* AgAuLa<sub>2</sub>Sb<sub>4</sub> (No. 115): WC density of states within about 0.2 eV of the Fermi level 0.277 states/eV per atom
* RhTe<sub>2</sub> (No. 58), +1% axial strain in the [010] direction: DFT-r2SCAN (remark: doubtful: the average over energy may be far from the value at the Fermi level itself, and can even change the other way) density of states within about 0.2 eV of the Fermi level 0.746 states/eV per atom
* Ru2GeSi (P4/mmm): DFT-PBE density of states within about 0.2 eV of the Fermi level 0.171 states/eV per atom
* ZrWS<sub>2</sub>Te<sub>2</sub> (No. 187): optB88-vdW density of states within about 0.2 eV of the Fermi level 0.609 states/eV per atom
* KNi2PBr (I4mm), at 1 GPa: WC density of states within about 0.2 eV of the Fermi level 0.702 states/eV per atom
* InAuSb2 (P3m1): revPBE density of states within about 0.2 eV of the Fermi level 0.633 states/eV per atom, mean Fermi velocity 5.458 10⁵ m/s
* SnPbSe<sub>3</sub>, two-dimensional crystal, +2.4% in-plane uniaxial strain perpendicular to the shortest lattice vector: DFT-PBE density of states within about 0.2 eV of the Fermi level 0.338 states/eV per atom
* SnZrTe (No. 129): DFT-PBE (remark: doubtful) density of states within about 0.2 eV of the Fermi level 0.218 states/eV per atom
* cubic NbSrO<sub>3</sub>, +2.4% axial strain in the [111] direction: DFT-PBEsol (remark: doubtful) density of states within about 0.2 eV of the Fermi level 0.238 states/eV per atom
* Al<sub>2</sub>InBAs<sub>4</sub> (No. 156): DFT-PBE density of states within about 0.2 eV of the Fermi level 0.055 states/eV per atom
* B2 MgAg (No. 221): r2SCAN+D3(BJ) density of states within about 0.2 eV of the Fermi level 0.260 states/eV per atom, mean Fermi velocity 13.83 10⁵ m/s
* NbSiC<sub>2</sub> (No. 186): AM05 density of states within about 0.2 eV of the Fermi level 0.420 states/eV per atom
* Pt3Cd3Pb2 (Pmm2): DFT (LDA) (remark: doubtful) density of states within about 0.2 eV of the Fermi level 0.365 states/eV per atom
* VSiC<sub>2</sub> (No. 186): DFT (LDA) density of states within about 0.2 eV of the Fermi level 0.519 states/eV per atom
* ZrSc<sub>2</sub>As<sub>2</sub>Se<sub>2</sub> (No. 47), under biaxial strain of +2% in the (001) plane, other dimensions fixed: DFT-PBE density of states within about 0.2 eV of the Fermi level 0.396 states/eV per atom
* TiSnS<sub>3</sub>Se (No. 156), 6 GPa: PBE+D3(BJ) density of states within about 0.2 eV of the Fermi level 0.430 states/eV per atom
* AlSbP2Br2 (P2/m), at 2 GPa: PBE+D3(BJ) density of states within about 0.2 eV of the Fermi level 0.224 states/eV per atom
* Cd<sub>3</sub>STe<sub>2</sub> (No. 139): DFT-r2SCAN density of states within about 0.2 eV of the Fermi level 0.175 states/eV per atom
* VWO5 (I4mm): r2SCAN+rVV10 density of states within about 0.2 eV of the Fermi level 0.321 states/eV per atom
* Nb<sub>3</sub>Hf<sub>2</sub>N<sub>5</sub> (No. 166): DFT-r2SCAN density of states within about 0.2 eV of the Fermi level 0.387 states/eV per atom
* Al<sub>5</sub>Ti<sub>3</sub> (No. 47), -1.5% isotropic strain within the (001) plane: rSCAN density of states within about 0.2 eV of the Fermi level 0.536 states/eV per atom
* ordered Mg<sub>0.5</sub>Zn<sub>0.5</sub>S (No. 123), in the MgZnSe<sub>2</sub> lattice: DFT-PBE (remark: doubtful) density of states within about 0.2 eV of the Fermi level 0.056 states/eV per atom
* TaTiO<sub>4</sub> (No. 65): DFT-PBEsol density of states within about 0.2 eV of the Fermi level 0.538 states/eV per atom, spin polarisation near the Fermi level 37.80 %, largest spin moment on one atom 0.394 μB
* Lu<sub>2</sub>Rb<sub>3</sub>P<sub>3</sub> (No. 166): revPBE density of states within about 0.2 eV of the Fermi level 0.459 states/eV per atom